Within WC, a N<sub>S</sub> center (site 5 of 6) in Cd<sub>3</sub>HgZn<sub>2</sub>S<sub>6</sub> (space group P3m1) (1 out of 18) (remark: doubtful) is found to have a total magnetic moment per cell of 0.132 μB and a largest single-site spin moment (m<sub>max</sub>) of 0.021 μB.
Within r2SCAN+rVV10, Sb substituting for Co in Mn2CoAl (space group F-43m) (1 in 8) (remark: doubtful: the moment doesn't fit the electron count, so bands are partly filled on this k-mesh) is found to have a total magnetic moment per cell of 69.33 μB and a largest single-site spin moment (m<sub>max</sub>) of 3.899 μB.
An O<sub>Cl</sub> center in Hg<sub>3</sub>AsS<sub>4</sub>Cl (space group P6<sub>3</sub>mc) (1 out of 4) was studied in rSCAN, where its total magnetic moment per cell equals 1 μB and its largest single-site spin moment (m<sub>max</sub>) equals 0.149 μB.
Within PBEsol, a neutral V<sub>As</sub> center (site 4 of 5) in B<sub>6</sub>As<sub>5</sub>Sb (space group Pm) (48 atoms/cell) is found to have a total magnetic moment per cell of 1 μB and a largest single-site spin moment (m<sub>max</sub>) of 0.157 μB.